With transition-state theory on RPBE//r²SCAN+rVV10, we obtain for the reaction AsH* → As* + H* (decomposition of an adsorbed fragment; the group's H moves to a surface Ge atom that is two bonds from its site) bridging the two atoms of one dimer (Ge and Ge) on otherwise clean Si(001)-2×1, with its top layer of Ge (2.36 nm² cell) (remark: r2SCAN+rVV10 missed its lab check on barriers) a log10 of the rate constant of crossing the barrier in s⁻¹ (400 °C) of 4.7, a log10 of the rate constant of crossing the barrier in s⁻¹ (600 °C) of 6.6, a log10 of the rate constant of crossing the barrier in s⁻¹ (800 °C) of 7.8 and a log10 of the rate constant of crossing the barrier in s⁻¹ (1000 °C) of 8.6.
Calculations on the reaction N2H4(g) → N2H3* + H* (dissociative adsorption; N2H3 goes to the Al rest atom and H to the Al adatom) at an adatom and the nearest rest atom (bare Al and bare Al) on clean Al-adatom AlN(0001)-(2×2) surface (surface supercell of 1.00 nm²) with transition-state theory on ωB97M-V//r²SCAN+rVV10 (remark: r2SCAN+rVV10 missed its lab check on barriers) yield a log10 of the rate constant of crossing the barrier in s⁻¹ (from the adsorbed state, 1100 °C) of 10.6, a log10 of the rate constant of crossing the barrier in s⁻¹ (from the adsorbed state, 1350 °C) of 11.1 and a log10 of the rate constant of crossing the barrier in s⁻¹ (from the adsorbed state, 1600 °C) of 11.4.
With transition-state theory on rev-vdW-DF2//r²SCAN+rVV10, we obtain for the reaction PH2C(CH3)3(g) → PHC(CH3)3* + H* (dissociative adsorption) at the two atoms of one dimer (bare Si and bare Si) on clean Si(001)-(2×1) (surface supercell of 2.36 nm²) (remark: r2SCAN+rVV10 missed its lab check on barriers) a log10 of the rate constant of crossing the barrier in s⁻¹ (from the adsorbed state, 400 °C) of 8.1, a log10 of the rate constant of crossing the barrier in s⁻¹ (from the adsorbed state, 600 °C) of 9.2, a log10 of the rate constant of crossing the barrier in s⁻¹ (from the adsorbed state, 800 °C) of 10.0 and a log10 of the rate constant of crossing the barrier in s⁻¹ (from the adsorbed state, 1000 °C) of 10.5.
With transition-state theory on r²SCAN+rVV10, we obtain for the reaction Cl* + SiMe3* → SiMe3Cl (ligand's removal by a reducing agent's fragment; following SiMe3Cl → SiMe3* + Cl*; the grafted Si is bonded to three Mo of the surface) on bare Mo(110) (1.12 nm² cell) (remark: not checked against measurements; the products lie above the transition state) a log10 of the rate constant of crossing the barrier in s⁻¹ (100 °C) of -18.6, a log10 of the rate constant of crossing the barrier in s⁻¹ (200 °C) of -11.7, a log10 of the rate constant of crossing the barrier in s⁻¹ (300 °C) of -7.1 and a log10 of the rate constant of crossing the barrier in s⁻¹ (400 °C) of -4.0.
Calculations on the reaction CH3* + H* → CH4(g) (recombinative desorption) at two bonded surface atoms (Al-CH3 and N-H) on otherwise uncovered (101̄0) surface of GaN (surface supercell of 1.32 nm²) with transition-state theory on ωB97M-V//r²SCAN+rVV10 (remark: r2SCAN+rVV10 missed its lab check on barriers) yield a log10 of the rate constant of crossing the barrier in s⁻¹ (700 °C) of 2.5, a log10 of the rate constant of crossing the barrier in s⁻¹ (900 °C) of 4.3 and a log10 of the rate constant of crossing the barrier in s⁻¹ (1100 °C) of 5.6.
With transition-state theory on HSE06-D3(BJ)//r²SCAN+rVV10, we obtain for the reaction N-Hf(NMe2)3* + NH3 + NH3 → N-Hf(NH2)(NMe2)2* + HNMe2 + NH3 (co-reactant's ligand exchange; following N-H* + Hf(NMe2)4 → N-Hf(NMe2)3* + HNMe2; the grafted Hf is bonded to one NH and one NH2 of the surface) on β-Si₃N₄(0001), surface coverage 6.0 NH₂ nm⁻² and 6.0 NH nm⁻² (surface supercell of 1.50 nm²) (remark: r2SCAN+rVV10 missed its lab check on barriers; the products lie above the transition state) a log10 of the rate constant of crossing the barrier in s⁻¹ (from the adsorbed state, 100 °C) of -1.1, a log10 of the rate constant of crossing the barrier in s⁻¹ (from the adsorbed state, 200 °C) of 1.6, a log10 of the rate constant of crossing the barrier in s⁻¹ (from the adsorbed state, 300 °C) of 3.3 and a log10 of the rate constant of crossing the barrier in s⁻¹ (from the adsorbed state, 400 °C) of 4.5.
With transition-state theory on rev-vdW-DF2//r²SCAN+rVV10, we obtain for the reaction Te (adatom) + Sb (top layer) → Te (top layer) + Sb (adatom) (an adatom's exchange into the top layer) on clean (110) surface of GaSb (surface supercell of 1.58 nm²) (remark: not checked against measurements; a spin crossing wasn't calculated; a structure isn't fully relaxed; its electronic state is in doubt) a log10 of the rate constant of crossing the barrier in s⁻¹ (from an intermediate, 400 °C) of 6.1, a log10 of the rate constant of crossing the barrier in s⁻¹ (from an intermediate, 550 °C) of 7.3 and a log10 of the rate constant of crossing the barrier in s⁻¹ (from an intermediate, 700 °C) of 8.1.
Calculations on the reaction O-H* + WF6 → O-WF5* + HF (first ligand exchange) on amorphous SiO₂ with 4.1 × 10¹⁴ OH groups/cm² (simulation cell of area 1.45 nm²) with transition-state theory on HSE06-D3(BJ)//r²SCAN+rVV10 with a ωB97M-V cluster correction (remark: r2SCAN+rVV10 missed its lab check on barriers; one patch of a glass that a learned potential made; the products lie above the transition state) yield a log10 of the rate constant of crossing the barrier in s⁻¹ (from the adsorbed state, 300 °C) of 5.9 and a log10 of the rate constant of crossing the barrier in s⁻¹ (from the adsorbed state, 400 °C) of 6.7.
With transition-state theory on HSE06-D3(BJ)//r²SCAN+rVV10 with a CCSD(T) cluster correction, we obtain for the reaction CH3* → CH2* + H* (decomposition of an adsorbed fragment; the group's H moves to a surface C atom that is two bonds from its site) at two neighbouring top atoms (C-CH3 and bare C) on otherwise H-covered diamond(111) (simulation cell of area 0.88 nm²) (remark: r2SCAN+rVV10 missed its lab check on barriers) a log10 of the rate constant of crossing the barrier in s⁻¹ (700 °C) of 6.8, a log10 of the rate constant of crossing the barrier in s⁻¹ (900 °C) of 7.8 and a log10 of the rate constant of crossing the barrier in s⁻¹ (1100 °C) of 8.6.
Calculations on the reaction O-H* + O-MoO2Cl* → (O)2MoO2* + HCl (later ligand exchange; following O-H* + MoO2Cl2 → O-MoO2Cl* + HCl; the grafted Mo is bonded to two O of the surface) on hydroxylated monoclinic HfO2(-111), with 2.3 terminal OH and 2.3 bridging OH per nm² (1.31 nm² cell) with transition-state theory on rev-vdW-DF2//r²SCAN+rVV10 (remark: r2SCAN+rVV10 missed its lab check on barriers; a higher saddle may lie on the way; a lower path may exist; the saddle may be that of another motion) yield a log10 of the rate constant of crossing the barrier in s⁻¹ (100 °C) of -25.4, a log10 of the rate constant of crossing the barrier in s⁻¹ (200 °C) of -17.0, a log10 of the rate constant of crossing the barrier in s⁻¹ (300 °C) of -11.6 and a log10 of the rate constant of crossing the barrier in s⁻¹ (400 °C) of -7.8.
With transition-state theory on RPBE//r²SCAN+rVV10, we obtain for the reaction Cl* + H* → HCl(g) (recombinative desorption) at two neighbouring top atoms (C-Cl and C-H) on 4H-SiC (0001̄) surface with the remaining sites H-covered (surface supercell of 0.98 nm²) (remark: r2SCAN+rVV10 missed its lab check on barriers; its electronic state is in doubt; the products lie above the transition state; the saddle may be that of another motion) a log10 of the rate constant of crossing the barrier in s⁻¹ (1100 °C) of 4.7, a log10 of the rate constant of crossing the barrier in s⁻¹ (1350 °C) of 6.4 and a log10 of the rate constant of crossing the barrier in s⁻¹ (1600 °C) of 7.7.
Calculations on the reaction O-H* + SiH(NMe2)3 → O-SiH(NMe2)2* + HNMe2 (first ligand exchange) on hydroxylated monoclinic ZrO2(-111), with 4.5 bridging OH per nm² (1.33 nm² cell) with transition-state theory on rev-vdW-DF2//r²SCAN+rVV10 (remark: r2SCAN+rVV10 missed its lab check on barriers; a more strongly bound state lies off this path) yield a log10 of the rate constant of crossing the barrier in s⁻¹ (from the adsorbed state, 100 °C) of 4.2, a log10 of the rate constant of crossing the barrier in s⁻¹ (from the adsorbed state, 200 °C) of 5.9, a log10 of the rate constant of crossing the barrier in s⁻¹ (from the adsorbed state, 300 °C) of 7.0 and a log10 of the rate constant of crossing the barrier in s⁻¹ (from the adsorbed state, 400 °C) of 7.8.
Calculations on the reaction Cl* + H* → HCl(g) (recombinative desorption) with one atom from each of two neighbouring top atoms that aren't dimerised (GeH-Cl and GeH-H) on Ge(001)-2×1, otherwise covered with H, at +1.5% in-plane strain (surface supercell of 2.64 nm²) with transition-state theory on HSE06-D3(BJ)//r²SCAN+rVV10 with a ωB97M-V cluster correction (remark: r2SCAN+rVV10 missed its lab check on barriers; a lower path may exist) yield a log10 of the rate constant of crossing the barrier in s⁻¹ (300 °C) of -6.1, a log10 of the rate constant of crossing the barrier in s⁻¹ (400 °C) of -3.2 and a log10 of the rate constant of crossing the barrier in s⁻¹ (500 °C) of -1.1.